Calculated properties

orthorhombic barium aluminate (space group Ama2), -1% equibiaxial strain in (001) by r²SCAN -> static dielectric constant 9.3
WVSe3Te (space group P3m1), on the lattice of WMoSe3Te by r2SCAN+rVV10 -> magnetic moment 0.17 μB per atom
tetragonal SnScMg<sub>2</sub> (space group P4/mmm) by HISS (remark: without LO-TO splitting) -> highest Γ-point phonon frequency 278 1/cm
cubic ordered Hf<sub>0.5</sub>Ti<sub>0.5</sub>Mn<sub>2</sub> (space group F-43m) by PET-OMat-S (machine-learned potential) -> atomic volume 13.3 Å3/atom
SeO2 (space group P42/mbc), +0.75% shear strain between [110] and [001] by r2SCAN+D3(BJ) -> average nearest-neighbour interatomic distance 1.687 Å, d<sub>min</sub>(Se–first shell) 1.629 Å, longest Se bond length in the first coordination shell 1.805 Å
tetragonal In<sub>2</sub>La<sub>4</sub>O (space group I4/mmm) by HSE03 -> electronic DOS in a window of about ±0.2 eV centered on the Fermi energy 0.519 states/eV per atom
tetragonal AlZnMgCuTe<sub>4</sub> (space group I-4) by PBEsol+U -> orientationally averaged effective hole mass (harmonic average) 0.343 m0, alloy formation enthalpy from the I-42m parent compounds CuZn<sub>2</sub>AlTe<sub>4</sub> and CuMg<sub>2</sub>AlTe<sub>4</sub> 1.990 meV per atom
trigonal BAl<sub>3</sub>P<sub>3</sub>As (space group P3m1) by GFN1-xTB (tight binding) (remark: without LO-TO splitting) -> highest Γ-point phonon frequency 640 1/cm
triclinic PbZrCaO<sub>5</sub> (space group P-1), uniaxially strained by +2.4% along [100], zero transverse strain by GGA-PBEsol (remark: without LO-TO splitting) -> highest Γ-point phonon frequency 664 1/cm
tetragonal Cd<sub>2</sub>Au<sub>4</sub>YLa<sub>5</sub> (space group I4mm) by OFR2 (remark: doubtful: it includes the strain energy of another functional's geometry) -> formation energy -0.64 eV/atom
Ti2IrSi2 (space group P4/mbm) by r²SCAN (remark: doubtful) -> room-temperature resistivity 91.2 μΩ cm
Ca2AgY (space group P4mm) by r²SCAN -> theoretical VBM–CBM gap 0.00 eV
BaB2HfO6 (space group R-3), +2% uniaxial strain along [11-20], other dimensions held by MACE-MPA-0+D3(BJ) (machine-learned potential) (remark: without LO-TO splitting) -> highest Γ-point phonon frequency 1189 1/cm
tetragonal Mo<sub>4</sub>N<sub>3</sub> (space group I4/mmm) by HSE -> softest optical mode frequency at q = 0 (negative if unstable) -372.6 1/cm
rhombohedral MnNi (space group R-3m) by GGA-PBEsol (remark: without LO-TO splitting) -> highest Γ-point phonon frequency 315 1/cm
monoclinic magnesium titanate (space group C2/m) by PBEsol+DMFT -> largest long-lived d-shell local moment in the paramagnetic state 0.021 μB, largest instantaneous d-shell magnetic moment 1.206 μB